* ZnO (space group P63mc): DD-r²SCANH computed lowest direct bandgap 3.190 eV; vs observed: ZnO (wurtzite, P63mc): band gap 3.37 eV (bulk)
* ordered Mg0.75Zn0.25O (space group P4/mmm, #123), [100] axis strained uniaxially by -1.5%: DFT-LDA cell volume per atom 9.0 A^3/atom
* Sc3GaN4 (space group Cmmm), -1% biaxial strain in the (010) plane: DFT (PBEsol) total energy per atom referenced to zero strain 2.965 meV per atom, mean biaxial stress (tension positive) -4.309 GPa
* Hg2 Mg1 Se2 Te1 (space group Cm, #8): r2SCAN meta-GGA cell volume per atom 30.4 A^3/atom
* W3Fe5 (space group P4/mmm): PBEsol+DMFT computed VBM–CBM gap 0.00 eV
* LiSr2CuO4 (space group P4/mmm): PBEsol+DMFT largest long-lived d-shell local moment in the paramagnetic state 0.011 μB, highest instantaneous on-site magnetic moment of the d electrons 0.809 μB
* Ga3AlAs2Sb2 (space group P3m1): DFT-LDA (remark: without LO-TO splitting) maximum zone-center phonon frequency (no LO-TO splitting) 355 1/cm
* Sr2ScNbO6 (space group C2/m): AM05 computed lowest direct bandgap 3.030 eV